Simulation summary

DFT-HSE06 predicts that YScTa₂Ir₄Sb₃P (Pm, monoclinic) has an energy of mixing from YScTa2Ir4Sb4 and YScTa2Ir4P4 in the Pm structure of 31.11 meV/atom.